First-principles data

Calculations on Y2CuTe in Cmcm with DFT (r2SCAN) yield a ΔEf of -0.87 eV per atom.